First-principles data

cesium hexafluorosilicate (Cs2SiF6) (space group Fm-3m) by PBEsol → ω_max(Γ) of the simulation cell 708.5 cm⁻¹
Au3InSr4N4 (space group I4mm) by SevenNet-0 (machine-learned potential) → ω_max(Γ) of the simulation cell 520.4 cm⁻¹
SnZnSiO5 (space group C2/c) by rigid-ion Morse (force field) → ω_max(Γ) of the simulation cell 943.9 cm⁻¹
Li8SO3 (space group Pm-3m) by PBEsol → ω_max(Γ) of the simulation cell 736.2 cm⁻¹
MgCuAgGeO4 (space group I-4) by SevenNet-0 (machine-learned potential) → ω_max(Γ) of the simulation cell 675.8 cm⁻¹
Zr2MgBaO6 (space group I-42m) by SevenNet-0+D3(BJ) (machine-learned potential) → ω_max(Γ) of the simulation cell 792.1 cm⁻¹
PbHg2BeS4 (space group P-42m) by MACE-MPA-0 (machine-learned potential) → ω_max(Γ) of the simulation cell 413.1 cm⁻¹
ZrGe2N4 (space group I-42d) by PET-MAD-S 1.6 (machine-learned potential) → ω_max(Γ) of the simulation cell 816.5 cm⁻¹
ordered Mg1.5Zn1.5Se2O (space group R32) by PBEsol → ω_max(Γ) of the simulation cell 466.7 cm⁻¹
Ru5Mn3Ta4Hf4 (space group P-43m) by SevenNet-l3i5 (machine-learned potential) → ω_max(Γ) of the simulation cell 194.5 cm⁻¹, mixing enthalpy with respect to Fm-3m HfTaMn2 and Fm-3m HfTaRu2 -47.24 meV per atom
Cs2I3BrF2 (space group I4mm) by PET-MAD-S 1.6 (machine-learned potential) → ω_max(Γ) of the simulation cell 295.9 cm⁻¹, mixing enthalpy with respect to P4/mmm CsI2F and P4/mmm CsBr2F -21.35 meV per atom
Ba2CaZn11 (space group Immm) by SevenNet-0 (machine-learned potential) → ω_max(Γ) of the simulation cell 153.3 cm⁻¹
B2AsP (space group P-4m2) by PBEsol → ω_max(Γ) of the simulation cell 766.6 cm⁻¹, mixing enthalpy with respect to F-43m BP and F-43m BAs 15.06 meV per atom
rhombohedral calcium uranate by r2SCAN → ω_max(Γ) of the simulation cell 690.6 cm⁻¹
Mn4Ni3Co (space group Im-3m) by MEAM (force field) → ω_max(Γ) of the simulation cell 306.2 cm⁻¹, mixing enthalpy with respect to Pm-3m NiMn and Pm-3m CoMn 7.316 meV per atom
YLa5C3Se3 (space group Cm) by PET-OMat-S (machine-learned potential) → ω_max(Γ) of the simulation cell 390.8 cm⁻¹
Mo3SiGe5 (space group C2) by PBEsol → ω_max(Γ) of the simulation cell 350.0 cm⁻¹, mixing enthalpy with respect to P6222 MoSi2 and P6222 MoGe2 13.26 meV per atom
Sb5As3Se12 (space group Pm) by PET-OMat-S+D3(BJ) (machine-learned potential) → ω_max(Γ) of the simulation cell 248.3 cm⁻¹, mixing enthalpy with respect to Pnma Sb2Se3 and Pnma As2Se3 11.35 meV per atom
ordered SnTe0.25Se0.75 (space group Pm-3m) by SevenNet-l3i5 (machine-learned potential) → ω_max(Γ) of the simulation cell 93.37 cm⁻¹
Al2Sc3As3Se3 (space group Pmm2) by PET-OMat-S (machine-learned potential) → ω_max(Γ) of the simulation cell 335.1 cm⁻¹, mixing enthalpy with respect to Pmm2 Al5As3Se3 and Pmm2 Sc5As3Se3 12.99 meV per atom
Sn2MgSr5O (space group Cm) by PBEsol → ω_max(Γ) of the simulation cell 387.4 cm⁻¹, mixing enthalpy with respect to P-3m1 Sr6Sn2O and P-3m1 Mg6Sn2O -17.74 meV per atom
Re8U3Sc (space group P3m1) by MACE-MPA-0 (machine-learned potential) → ω_max(Γ) of the simulation cell 240.7 cm⁻¹
Co3Si2Ge (space group P-3m1) by PET-OMat-S (machine-learned potential) → ω_max(Γ) of the simulation cell 312.0 cm⁻¹
UCs2I4Br2 (space group I4/mmm) by PET-OMat-S (machine-learned potential) → ω_max(Γ) of the simulation cell 188.8 cm⁻¹